Computed values

[transition-state theory on r2SCAN+rVV10] isolated Pd adatom at the B-type step (triangular microfacet) on Ag(111) (remark: this method missed its lab check on barriers; the prefactor is assumed, and may be tenfold off; only a scale, as the barrier is under 3 kT): rate per path of descending the step by exchange (25 °C) = 4e+11 s⁻¹, rate per path of descending the step by exchange (100 °C) = 5.5e+11 s⁻¹, rate per path of descending the step by exchange (250 °C) = 7.8e+11 s⁻¹, rate per path of descending the step by exchange (400 °C) = 9.5e+11 s⁻¹